Compound & Space group & Case & Functional & Remark & Result \\
\hline
(100)-oriented Sr2Pd2Bi3 surface & C2/m, #12 & thickness t = 10.6 Å & HSE & - & density of states within about 0.2 eV of the Fermi level 0.204 states/eV per atom \\
Pb3S2Te & C2/c & (010) surface, 19.5 Å film & LAK & doubtful: it includes the strain energy of another functional's geometry & surface energy 0.27 J/m² \\
NiAl7 & Fm-3m & Co substituting for Ni, 1 in 4 & LDA & doubtful & density of states within about 0.4 eV of the Fermi level 0.447 states/eV per atom \\
Ta2GaC MAX phase & P6_3/mmc, #194 & Al dopant on a Ta site, 1/16 substitution & vdW-DF3-opt2 & - & density of states within about 0.4 eV of the Fermi level 0.347 states/eV per atom \\
Au6AgSn5 & Pm, #6 & - & r²SCAN & doubtful: the cells may differ in a second way, such as a distortion that only some of them made, so their differences needn't come from the stated change & lattice constant a 4.223 Å; lattice constant b 5.678 Å; lattice constant c 11.32 Å \\
Al6PAs3Sb2 & Pm, #6 & neutral missing Sb atom (site 1 of 2), 24-atom supercell, elemental reference states & HSE & doubtful: it includes the strain energy of another functional's geometry & formation energy 3.72 eV \\
Ti7Co3 & P6_3mc, #186 & neutral H at an interstitial site, titanium-rich, 40 atoms/cell & mBEEF & doubtful: it includes the strain energy of another functional's geometry & formation energy -0.27 eV \\
ZrTaSi & P4/nmm, #129 & neutral B at an interstitial site, simulation box of 24 atoms & HSE03+SOC & - & density of states within about 0.4 eV of the Fermi level 0.363 states/eV per atom \\
A15 V3Co & - & Hf dopant on a vanadium site, 1/24 substitution & r²SCAN & - & lattice constant a 4.646 Å; mean distance from the doped site to its 14 nearest neighbours 2.757 Å; change in volume per atom 1.987 % \\
Ta6Mo & I4/mmm, #139 & Nb dopant on a Ta site (site 2 of 3), 1/30 substitution & r²SCAN & - & lattice constant a 3.269 Å; lattice constant c 23.11 Å; mean distance from the doped site to its 8 nearest neighbours 2.835 Å; change in volume per atom 0.002 % \\
Zr2AgIn & I4/mmm, #139 & neutral Zr-on-In antisite defect, 32-atom supercell, elemental reference states & PET-OMat-S (machine-learned potential) & - & formation energy 1.15 eV \\
(10-10)-oriented V3Mo3Sb2 surface & R32, #155 & thickness t = 10.1 Å & HSE & - & calculated band gap 0.00 eV \\
SrMg2Rh2 & I4/mmm, #139 & Li dopant on a Mg site, 1/10 substitution & GGA-PBEsol & - & density of states within about 0.4 eV of the Fermi level 0.689 states/eV per atom \\
BaRh6Ge4 & P-6m2, #187 & neutral Rh-on-Ge antisite defect (9-fold site), 33-atom supercell, elemental reference states & r²SCAN & - & formation energy 3.94 eV \\
Fe2GaAl & P4/mmm, #123 & neutral Al-on-Fe antisite defect, simulation box of 32 atoms & r²SCAN & doubtful & density of states within about 0.4 eV of the Fermi level 0.611 states/eV per atom; spin polarisation near the Fermi level -51.23 %; net spin moment of the cell 17.3 μB; largest spin moment on one atom 2.064 μB \\
spinel magnesium orthogermanate & - & Bi dopant on a Ge site, 1/8 substitution & LDA & - & net spin moment of the cell 0.996 μB; largest spin moment on one atom 0.153 μB \\